Simulation summary

## MgZn3O4 [Amm2], neutral Zn vacancy (site 2 of 2), 32-atom cell
DFT (r2SCAN) results
average nearest-neighbor outward relaxation at the defect site: 0.211 angstrom
greatest distance moved by any host atom: 0.216 angstrom

## face-centered cubic Co
DFT (LDA) results
magnetic moment per atom: 1.57 μB per atom
experiment: saturation moment per atom = 1.753 μB (fcc, 0 K)